Calculated properties

## Ga5PtSc3 (No. 189), (10-10) slab, 11.4 Å film
r2SCAN+SOC results
DOS within ~0.2 eV of EF: 0.524 states/eV per atom

## ZnSnSeTe (No. 8), V_Se^{0} center, 36-atom cell
r2SCAN+rVV10 results
average displacement of first-nearest-neighbor atoms away from the defect site: 0.438 Å
greatest distance moved by any host atom: 1.519 Å